{"compound": "GeO2", "system": "(001)-oriented film, approx. thickness 7 Å, Ti instead of the outermost Ge", "method": "DFT-PBEsol", "CBM depth below vacuum [eV]": 3.93}
{"compound": "GdScO3", "space_group": "Pnma", "system": "(100) surface, 11.5 Å film", "method": "DFT-PBE", "CBM depth below vacuum [eV]": 2.82}
{"compound": "HfSSe", "space_group": "P3m1", "system": "2D form, 2-layer", "method": "DFT (LDA)", "remark": "doubtful", "CBM depth below vacuum [eV]": 5.30}
{"compound": "cerussite (PbCO3)", "system": "(001) face, film 8.6 angstroms in thickness", "method": "DFT-PBE", "CBM depth below vacuum [eV]": 2.67}